Task: estimate the DFT-PBEsol result for CaZn₂AlGa (space group F222).
Answer: volume 18.5 Å³/atom

Q: What does DFT-PBEsol give for MgAg₂GeSe₄ (space group I4̄) (under uniaxial strain of -0.8% in the [100] direction) (remark: without LO-TO splitting)?
A: The highest zone-center phonon frequency is 275 cm-1.

Q: What does optB86b-vdW+U+SOC give for ErSF (space group P4/nmm) (remark: not the ground state)?
A: The largest spin moment on one atom is 2.839 μB and the largest orbital moment on one atom, in size is 3.887 μB.

Task: estimate the DFT-r2SCAN result for MgZn₃Te₄ (space group Pm).
Answer: mean distance from the Te site to its 4 nearest neighbours 2.688 Å

Task: estimate the MS-PBEl result for AuAlTe2 (space group R-3m).
Answer: volume 30.0 Å³/atom

Q: What does DFT-r2SCAN give for Au₂InAlS₂Se₂ (space group C2) (-2% (010) biaxial strain)?
A: The lowest optical phonon at the zone centre (negative if imaginary) is 19.86 cm⁻¹, the mean electronic relative permittivity is 6.932 and the long-wavelength refractive index (mean over directions) is 2.633.

Task: estimate the PET-OMat-S (machine-learned potential) result for DyNi4Sn (space group Cmmm).
Answer: shear modulus (Hill average) 60.94 GPa, Young's modulus (Hill average) 158.8 GPa, Poisson's ratio (Hill average) 0.302, longitudinal speed of sound in a polycrystal 4.785 km/s, transverse speed of sound in a polycrystal 2.546 km/s and elastic Debye temperature 342.0 K

Q: What does TM give for MgScZr (space group I4mm)?
A: The calculated band gap is 0.00 eV.